{"compound": "CuAl2-type Ta2Ni", "method": "PBEsol+DMFT", "largest long-lived d-shell local moment in the paramagnetic state [Bohr magnetons]": 0.028, "maximum equal-time d-shell moment [Bohr magnetons]": 1.083}
{"compound": "AuSnBi2", "space_group": "Pmmn", "system": "(100) surface, 7.8 Å film", "method": "r2SCAN", "remark": "doubtful", "N(E) within ~0.2 eV of EF [states/eV per atom]": 0.543}
{"compound": "CuAuO2", "space_group": "P63/mmc", "system": "(10-10) surface, 7.7 Å film", "method": "HISS", "calculated band gap [eV]": 0.00}
{"compound": "(001) CrRu3 surface", "space_group": "Pmmn", "system": "13.8 Å slab", "method": "mBEEF", "remark": "doubtful: it includes the strain energy of another functional's geometry", "surface energy γ [J m-2]": 2.56}
{"compound": "rhombohedral PbZrO3", "space_group": "R3c", "method": "r2SCAN", "VRH shear modulus G [GPa]": 55.61, "isotropic Young's modulus in the Voigt–Reuss–Hill (VRH) scheme [GPa]": 139.2, "C13 [GPa]": 39.35, "C44 [GPa]": 45.83, "aggregate shear-wave velocity VS [km/s]": 2.650, "Debye temperature (elastic) [K]": 359.0}
{"compound": "Ag2ZnAsS4", "space_group": "I-4", "system": "neutral Ag vacancy (site 1 of 2), 32-atom cell", "method": "PBEsol", "N(E) within ~0.4 eV of EF [states/eV per atom]": 0.309}
{"compound": "Ba2ThCu2S5", "space_group": "C2/m", "method": "r2SCAN+SOC", "remark": "doubtful: it includes the strain energy of another functional's geometry", "E_f [eV atom⁻¹]": -1.83}
{"compound": "Ga3AlP3Sb", "space_group": "Amm2", "system": "Ti substituting for Al, 1 in 4", "method": "HSE06", "remark": "doubtful", "calculated largest eigenvalue gap in the neighborhood of the Fermi level [eV]": 0.976}